DFT results

Ba3SrNb2O9 (P-3m1) (-2% uniaxial strain along [0001]) was studied in DFT-PBEsol, where its mean lateral strain ε_lat equals 0.513 %.